First-principles data

α-cristobalite SiO2(101) with 4.9 single silanols per nm², reaction O-SiH2I* + OH → O-SiHI* + H2O (hydrogen abstraction by a radical; following O-H* + SiH2I2 → O-SiH2I* + HI; the grafted Si is bonded to one O of the surface), 1.63 nm² cell; transition-state theory on HSE06-D3(BJ)//r2SCAN+rVV10 with a CCSD(T) cluster correction (remark: not checked against measurements; a lower path may exist; depends by tenths of an eV on whether the radical is hydrogen-bonded; depends on whether the radical takes a hydrogen bond; the saddle may be that of another motion); log10 k for the surface reaction of the adsorbed reactant (k in s⁻¹, 400 °C) 12.0